DFT results

BeSi3B21As3 (P1) / r2SCAN+rVV10 / average volume per atom 10 Å3/atom
CaAl₂Si₂As₂ (R3̄m, #166), temperature: 300 / Boltzmann equation in the hybrid HSE06 / average lattice thermal conductivity at 300 K from the Boltzmann transport equation (HSE06) 17.83 W/(m K) / smallest eigenvalue of the HSE06 κ_l tensor at 300 K 12.71 W/(m K) / lattice thermal conductivity anisotropy κ_max/κ_min at 300 K (HSE06) 1.6 / mean relative phonon linewidth at 300 K (HSE06) 0.6 % / coherence fraction κ_C/κ_L at 300 K (HSE06, BTE) 0.92 %
LiLu₂Mg₂AsS₄ (C2/m, #12) / r2SCAN / bulk modulus 68 GPa
nickel hexacyanoplatinate (NiPt(CN)₆) (Fm3̄m, #225) / r2SCAN / total magnetic moment per atom 0.0 μB/atom